Q: What does DFT-r2SCAN give for Si at the Σ11 (113)[1-10] symmetric tilt grain boundary in bcc Mo (substituting for Mo 1.1 Å from the boundary plane, one solute atom per 0.99 nm²) (remark: this method missed its lab check)?
A: The segregation energy ΔE_seg from a bulk Mo substitutional site (negative if bound) is -0.57 eV.